{"formula": "amorphous InGaZnO4", "case": "Zn atom (bonded to 4 O; 2.48 Å from the defect) at interstitial H (charge +1; as a hydroxyl; nearest metals Ga at 2.4 Å, Zn at 2.5 Å, In at 2.7 Å, Ga at 2.8 Å and In at 3.1 Å)", "xc": "LAK on r2SCAN geometries", "remark": "such values missed their lab check; a learned potential made the glass", "nuclear quadrupole coupling constant C_Q of ⁶⁷Zn [MHz]": 19.2}